Calculated properties

With r²SCAN with HSE06 band edges, we obtain for the point defect Br_S in PtS in P4₂/m a charge-state transition level (+/0) referenced to the VBM of 1.21 eV and a charge-state transition level (+/0) under the CBM of 0.04 eV.
With r²SCAN with HSE06 band edges, we obtain for the point defect V_Ba in Ba₂(BO₃)Br in P-3m1 (Wyckoff position 2d (1/3, 2/3, 0.07)) (remark: further charges may be stable) a charge-state transition level (−/2−) referenced to the VBM of 1.49 eV and a charge-state transition level (−/2−) under the CBM of 3.39 eV.